compound  space group  theory  remark  result
Na2Li2Ca4SbAsP2  Pm  PBEsol  -  directional harmonic mean hole mass ⟨1/mh*⟩⁻¹ 1.036 mₑ; VRH shear modulus G 18.64 GPa; polycrystalline Young's modulus (Hill) 47.82 GPa; highest zone-center phonon frequency of the computed cell 331.1 1/cm; formation energy referenced to the Pm phases of NaLiCa2AsP and NaLiCa2SbP 1.674 meV atom⁻¹; polycrystalline Poisson's ratio ν (Hill average) 0.283
CaMgPd2O6  Amm2  r2SCAN  doubtful  directional harmonic mean hole mass ⟨1/mh*⟩⁻¹ 2.394 mₑ
Bi2O2BrI  P4mm  MS1  doubtful  directional harmonic mean hole mass ⟨1/mh*⟩⁻¹ 0.712 mₑ
Fr2Cd2BrCl5  Amm2  LDA+U  -  directional harmonic mean hole mass ⟨1/mh*⟩⁻¹ 1.296 mₑ
KGaPH  P3m1  LDA  -  directional harmonic mean hole mass ⟨1/mh*⟩⁻¹ 0.494 mₑ; VRH shear modulus G 28.43 GPa; polycrystalline Young's modulus (Hill) 69.70 GPa; C11 116.6 GPa; C12 31.65 GPa
Sr2ZnO3  Immm  r2SCAN  -  directional harmonic mean hole mass ⟨1/mh*⟩⁻¹ 1.708 mₑ
MgIn2Te4  P-42m  PBEsol+D3(BJ)  -  directional harmonic mean hole mass ⟨1/mh*⟩⁻¹ 0.285 mₑ
Ca4AsPF2  Pmm2  r²SCAN+D4  -  directional harmonic mean hole mass ⟨1/mh*⟩⁻¹ 0.381 mₑ; highest zone-center phonon frequency of the computed cell 342.8 1/cm; formation energy referenced to the Pmmn phases of Ca2PF and Ca2AsF 1.684 meV atom⁻¹
RbAgH2Br4  I222  PBEsol  doubtful  directional harmonic mean hole mass ⟨1/mh*⟩⁻¹ 1.699 mₑ
CsVOBr3Cl  P1  mBEEF  doubtful  directional harmonic mean hole mass ⟨1/mh*⟩⁻¹ 2.732 mₑ
Li2BiSbS4  P2/m  PBEsol  -  directional harmonic mean hole mass ⟨1/mh*⟩⁻¹ 0.952 mₑ; VRH shear modulus G 28.69 GPa; polycrystalline Young's modulus (Hill) 71.85 GPa; polycrystalline Poisson's ratio ν (Hill average) 0.252; vL (polycrystal) 4.229 km/s
Na2GaF5  P4/mmm  r2SCAN  doubtful  directional harmonic mean hole mass ⟨1/mh*⟩⁻¹ 3.084 mₑ
Ag5BiF8  C2/m  PBEsol  doubtful  directional harmonic mean hole mass ⟨1/mh*⟩⁻¹ 5.200 mₑ
Ir4As4TeSe3  R3  PBEsol  -  directional harmonic mean hole mass ⟨1/mh*⟩⁻¹ 0.453 mₑ; VRH shear modulus G 101.9 GPa; polycrystalline Young's modulus (Hill) 254.6 GPa; highest zone-center phonon frequency of the computed cell 274.6 1/cm; formation energy referenced to the P213 phases of IrAsTe and IrAsSe 20.52 meV atom⁻¹; polycrystalline Poisson's ratio ν (Hill average) 0.249
Ba3Ca2SnS6  C2  PBEsol  doubtful  directional harmonic mean hole mass ⟨1/mh*⟩⁻¹ 0.997 mₑ
SrSnN2  I-42d  PBEsol+D3(BJ)-ATM  -  directional harmonic mean hole mass ⟨1/mh*⟩⁻¹ 0.587 mₑ; highest zone-center phonon frequency of the computed cell 669.3 1/cm
Al2TaNbO8  Immm  SG4  -  directional harmonic mean hole mass ⟨1/mh*⟩⁻¹ 1.652 mₑ
Al4P3As  I-42m  HLE16  -  directional harmonic mean hole mass ⟨1/mh*⟩⁻¹ 0.388 mₑ
Sc2TiGeO7  Cm  r2SCAN  doubtful  directional harmonic mean hole mass ⟨1/mh*⟩⁻¹ 4.557 mₑ
Mg4S3O5  R3  LMBJ  doubtful  directional harmonic mean hole mass ⟨1/mh*⟩⁻¹ 3.594 mₑ
Y3GaInN5  Imm2  r2SCAN  -  directional harmonic mean hole mass ⟨1/mh*⟩⁻¹ 0.479 mₑ
Y2In3Ga3N8  P3m1  PBEsol  -  directional harmonic mean hole mass ⟨1/mh*⟩⁻¹ 0.385 mₑ; VRH shear modulus G 41.35 GPa; polycrystalline Young's modulus (Hill) 112.8 GPa; C11 213.4 GPa; C12 95.65 GPa
BaBi2S2O4  C2  LDA  -  directional harmonic mean hole mass ⟨1/mh*⟩⁻¹ 1.656 mₑ; formation energy referenced to the P-31m phases of BaBi2O6 and BaBi2S6 -20.86 meV atom⁻¹
LiCuSc2S4  I-42m  HSE12  doubtful  directional harmonic mean hole mass ⟨1/mh*⟩⁻¹ 2.116 mₑ
La2Al2O2Se3S  Pmc2_1  PBEsol  -  directional harmonic mean hole mass ⟨1/mh*⟩⁻¹ 0.467 mₑ; VRH shear modulus G 41.54 GPa; polycrystalline Young's modulus (Hill) 106.4 GPa; polycrystalline Poisson's ratio ν (Hill average) 0.281; vL (polycrystal) 4.957 km/s
CsBrCl2 (cesium dichlorobromide)  R-3m  PBEsol  -  directional harmonic mean hole mass ⟨1/mh*⟩⁻¹ 1.994 mₑ; VRH shear modulus G 6.29 GPa; polycrystalline Young's modulus (Hill) 16.13 GPa; C11 22.29 GPa; C12 9.05 GPa
In7AlP8  F-43m  TASK  -  directional harmonic mean hole mass ⟨1/mh*⟩⁻¹ 0.251 mₑ
Al4As2PSb  I-4  AM05  -  directional harmonic mean hole mass ⟨1/mh*⟩⁻¹ 0.250 mₑ
K2GaCl5  I4mm  r2SCAN  doubtful  directional harmonic mean hole mass ⟨1/mh*⟩⁻¹ 2.370 mₑ
Cs2CaCdSb2  P-4m2  mBJ  -  directional harmonic mean hole mass ⟨1/mh*⟩⁻¹ 0.750 mₑ
BeAg2I4  I-42m  PBEsol  -  directional harmonic mean hole mass ⟨1/mh*⟩⁻¹ 0.538 mₑ; VRH shear modulus G 7.05 GPa; polycrystalline Young's modulus (Hill) 18.69 GPa; C11 23.58 GPa; C12 11.31 GPa
Zn3Al3Sb2AsSe3  Cm  r2SCAN  -  directional harmonic mean hole mass ⟨1/mh*⟩⁻¹ 0.264 mₑ; formation energy referenced to the R3m phases of ZnAlAsSe and ZnAlSbSe 1.738 meV atom⁻¹